hybrid DFT (HSE06) predicts that B on C's site next to P on Si's site in 3C-SiC [F-43m] (3C polytype, charge +1, spin 1/2, about Cs symmetry, nucleus: Si with 3 C at 1.87 to 1.90 Å and 1 B at 2.01 Å, 2.01 Å from the atom with the most spin, mean of 2 alike) (remark: probably depends on the cell's size) has a net spin on the atom (in its Voronoi cell) of 0.070 electrons, a net s spin on the atom (in its PAW sphere) of 0.002 electrons, a net p spin on the atom (in its PAW sphere) of 0.039 electrons and a net d spin on the atom (in its PAW sphere) of 0.012 electrons.